Computed values

the gas-phase oxidative addition CoH(PF3)3 + Si2H6 → CoH(SiH3)2(PF3)3 by ωB97M-V//ωB97X-D3(BJ) => Eckart tunneling factor at the highest transition state (100 °C) 1, Eckart tunneling factor at the highest transition state (200 °C) 1, Eckart tunneling factor at the highest transition state (300 °C) 1, Eckart tunneling factor at the highest transition state (400 °C) 1
gas-phase reaction Ru(dmpd)2 + Si(NH2)4 → Ru(dmpd)(NH2) + Si(NH2)3(CH(C(CH2)(CH3))2), second reactant: a molecular model of an amino group; surface modeled: silicon nitride; dmpd: 2,4-dimethylpentadienyl by ωB97M-V//ωB97X-D3(BJ) (remark: another of the model's groups binds in the highest saddle, which may lie too low) => Eckart tunneling factor at the highest transition state (100 °C) 1, Eckart tunneling factor at the highest transition state (200 °C) 1, Eckart tunneling factor at the highest transition state (300 °C) 1, Eckart tunneling factor at the highest transition state (400 °C) 1
protolytic elimination of HCl from SiH2ClOCH3 + CH3OH to form SiH2(OCH3)2 in the gas phase by ωB97M-V//ωB97X-D3(BJ) => Eckart tunneling factor at the highest transition state (100 °C) 1, Eckart tunneling factor at the highest transition state (200 °C) 1, Eckart tunneling factor at the highest transition state (300 °C) 1, Eckart tunneling factor at the highest transition state (400 °C) 1
protolytic elimination of HF from Pt(OH)F5 + H2O to form Pt(OH)2F4 in the gas phase by ωB97M-V//ωB97X-D3(BJ) => Eckart tunneling factor at the highest transition state (100 °C) 1, Eckart tunneling factor at the highest transition state (200 °C) 1, Eckart tunneling factor at the highest transition state (300 °C) 1, Eckart tunneling factor at the highest transition state (400 °C) 1